DFT results

a Si vacancy with added 2 H near the interface of SiO2 on Si0.75Ge0.25(001) strained to Si (3.5 Å into the Si0.75Ge0.25 from interface 1) was studied in r²SCAN (remark: one site in one model; one charge is only metastable; the same calculation in HSE06 missed its lab check), where its defect transition level (-1/-2) above E_V of Si0.75Ge0.25 equals 0.73 eV.